DFT results

Compound & Theory & Remark & ΔE‡ from the separately adsorbed reactants [eV] \\
\hline
the reaction cyclo[C(CHCH2)CHCHCHCH]* + O* → cyclo[C(CHCH)CHCHCHCH]* + OH* on Mo(110) & rev-vdW-DF2 & this method missed its lab check & 1.32 \\